Simulation summary

- CsUTiTe5 (Pmma): HSE06 calculated energy gap 0.00 eV
- Cu$_3$Er$_3$Sb$_4$ (I$\bar{4}$3d): r2SCAN (remark: 4f levels left out) E_above_hull 0.0 meV per atom, density 9.17 g/cm³, formation energy per atom including spin-orbit coupling -0.802 eV per atom
- NbAuS$_3$ (P2$_1$/m): r²SCAN+rVV10 E_above_hull 83 meV per atom, atomization energy per atom 4.67 eV per atom, density 6.06 g/cm³, formation energy per atom including spin-orbit coupling -0.699 eV per atom
- AgCs$_5$As$_2$ (R$\bar{3}$m): r²SCAN+rVV10 hole effective mass in the ab plane 1.1 m_0, hole effective mass along c 0.85 m_0
- Ga$_2$Fe$_2$ScC (P4/mmm): r2SCAN real permittivity ε′ at 633 nm 1.6, imaginary part of the dielectric constant at a wavelength of 633 nm 13
- SrLuCuTeSe2 (Cmcm): r²SCAN+rVV10 V/N 25.7 A^3/atom
- Al$_4$PtPd$_3$Y$_2$ (P$\bar{4}$m2): r2SCAN hyperbolic bandwidth 0.00 eV, average interband ε₂ between 800 and 2500 nm 32
- Na$_5$ClF$_4$ (C2/m): r²SCAN shifted to the HSE06 gap n(0) 1.41, clamped-ion dielectric permittivity ε(∞) 1.98, RI at 589 nm 1.42, long-wavelength birefringence 0.007, birefringence value (Δn) at λ = 589 nm 0.008, Abbe coefficient 68
- IrZrSc$_2$ (Pnma): r2SCAN resistivity–mean free path product along the worst axis 31.6 ×10⁻¹⁶ Ω m²
- Ti$_3$CrSe$_6$ (R$\bar{3}$): r2SCAN plasma frequency ω$_p$ 1.92 eV, rms electron group velocity at E$_F$ 2.50 ×10⁵ m/s, resistivity–mean free path product (ρλ) 34.9 ×10⁻¹⁶ Ω m², minimum plasma energy ħω_p 0.90 eV, ħω_p (max) 2.26 eV, ρλ product along the best axis 25.5 ×10⁻¹⁶ Ω m²
- Pd$_3$Ca$_4$ (R$\bar{3}$m): r2SCAN average interband ε₂ between 800 and 2500 nm 38
- MoSnMnO$_6$ (P4$_2$nm): r²SCAN+U average net Bader charge per Mn atom 1.89 e, average net Bader charge per Sn atom 2.61 e, average net Bader charge per Mo atom 2.72 e, average net Bader charge per O atom -1.20 e